Computed values

V2MoRu3 (P4/mmm) by HSE06 (remark: doubtful: it includes the strain energy of another functional's geometry) → E_f -0.24 eV/atom
ordered Cd0.5Hg0.5S0.5Se0.5 (100) (Pmn21), film thickness 8.5 Å by LDA → ionization energy 5.95 eV
Ti5VC3 (Cmmm), neutral vacancy on the titanium sublattice (v_{Ti}) (site 3 of 4), 36-atom cell, chemical potentials of the pure elements by r2SCAN+D3(BJ)-ATM → energy of formation 5.05 eV
MnGa2O4 (010) (C2/m), film thickness 7.5 Å by r2SCAN (remark: not the ground state) → magnetic moment per atom 0.71 Bohr magnetons per atom
La2Cu3Ga6 (10-10) (P-62m), film thickness 19.7 Å by HSE06 → electronic DOS in a window of about ±0.2 eV centered on the Fermi energy 0.483 states/eV per atom
Fr2VBr6 (Fm-3m) by r2SCAN → largest single-site spin moment (m_max) 1.212 μB
Sb4SiS8 (F-43m) by HSE06 → ρ 3.828 g/cm³, mean nearest-neighbour (NN) spacing 2.407 Å, a-axis lattice constant 11.02 Å, mean nearest-neighbour distance of S 2.355 Å
CoSn4 (Ccce) by PBEsol → theoretical band gap 0.00 eV
SrRhAs (001) (P213), film thickness 13.0 Å by LDA (remark: doubtful: it includes the strain energy of another functional's geometry) → surface formation energy 1.13 J m-2
TiTa8 (I4/mmm) by PBEsol → elastic stiffness c33 261.7 GPa, elastic stiffness c44 68.72 GPa, ν_VRH 0.359, longitudinal wave velocity of the polycrystalline aggregate 4.181 km s⁻¹, speed of sound (shear waves, polycrystal) 1.960 km s⁻¹, elastic Debye temperature θD 252.9 K
ZrCuAl (P-6m2), (11-20) surface, 6.3 Å film by r2SCAN → surface formation energy 1.95 J m-2
Sr5O4 (I4/m) by HISS+SOC → theoretical minimum vertical band gap 1.642 eV, hole effective mass mh* harmonically averaged over directions 0.625 mₑ